Simulation summary

ZnO (zinc oxide) (F-43m) by PBE0@PBE => calculated E_gap 3.17 eV [experimental value: band gap 3.27 eV (zinc blende)]
Ba2NH (barium nitride hydride) (R-3m) by r2SCAN+rVV10 => calculated E_gap 1.23 eV